K4H2ClBr (P2/m), +3% biaxial strain in the (001) plane, other dimensions held | PET-OMat-S (machine-learned potential) | strain energy: 4.730 meV atom⁻¹ | mean in-plane normal stress in the tension-positive convention: 0.831 GPa
Pb2SeTe (Pmm2), +0.8% uniaxial strain along [010] | GFN1-xTB (tight binding) | strain energy: 1.340 meV atom⁻¹ | axial stress under uniaxial loading (tensile positive): 1.859 GPa
β-Si3N4 (P63/m), +1.12% shear strain between [0001] and [1-100] | GFN1-xTB (tight binding) | strain energy: 0.318 meV atom⁻¹ | tangential stress: 0.802 GPa
tetragonal HfO2, shear strain of +1.8% between the [001] and [110] directions | PET-MAD-S 1.6 (machine-learned potential) | strain energy: 0.228 meV atom⁻¹ | tangential stress: 0.312 GPa
Bi3InS6 (R3m, no. 160), +4.5% equibiaxial strain in (0001), other strain components zero | PET-MAD-S 1.6+D3(BJ) (machine-learned potential) | strain energy: 36.53 meV atom⁻¹ | mean in-plane normal stress in the tension-positive convention: 4.840 GPa
Ga3InP2Sb2 (R3m, no. 160), shear strain of +1.5% between the [11-20] and [1-100] directions | SOGGA | strain energy: 0.607 meV atom⁻¹ | tangential stress: 0.517 GPa
CsKIn2O2 (Cm), +3.6% shear strain between [001] and [010] | optB88-vdW | strain energy: 1.879 meV atom⁻¹ | tangential stress: 0.629 GPa
LaTaO4 (Cmc21), +3% biaxial strain in the (100) plane | r2SCAN+SOC | strain energy: 16.21 meV atom⁻¹ | mean in-plane normal stress in the tension-positive convention: 6.044 GPa
GaInO4Zn (R3m, no. 160), under uniaxial strain of -0.75% in the [1-100] direction | PET-OMat-S (machine-learned potential) | strain energy: 0.335 meV atom⁻¹ | axial stress under uniaxial loading (tensile positive): -1.150 GPa
ε-Cu3Sn (Pmmn, no. 59), (010) in-plane biaxial strain of -3.6% | GGA-PBEsol (remark: doubtful) | strain energy: 19.53 meV atom⁻¹
RbHS (Cmcm), +2% biaxial strain in the (001) plane | GGA-PBEsol | strain energy: 1.338 meV atom⁻¹ | mean in-plane normal stress in the tension-positive convention: 0.424 GPa
Cd4STe4Zn (R3m, no. 160), (11-20) in-plane biaxial strain of -0.5% | Stillinger-Weber (force field) | strain energy: 0.424 meV atom⁻¹ | mean in-plane normal stress in the tension-positive convention: -0.439 GPa